Formula & Case & Theory & Hirshfeld charge of the Sn atom (in the second atomic layer) [e] & Hirshfeld charge of the Sn atom (in the third atomic layer (between the dimer rows)) [e] & Hirshfeld charge of the Sn atom (in the fourth atomic layer (between the dimer rows)) [e] & Hirshfeld charge of the Sn atom (in the fourth atomic layer (under a dimer row)) [e] & Hirshfeld charge of the Sn atom (in the sixth atomic layer) [e] & Hirshfeld charge of the Sn atom (in the ninth atomic layer) [e] \\
\hline
clean Si(001)-2×1, with its top layer of P & neutral Sn atom on Si's site, 2.36 nm² cell & r2SCAN+rVV10 & 0.17 & 0.09 & 0.09 & 0.07 & 0.08 & 0.08 \\